DFT-r2SCAN predicts that a La₅Au₂(310) slab (C2/c) (remark: perhaps lowered by a distortion) has a surface formation energy of 0.89 J m-2.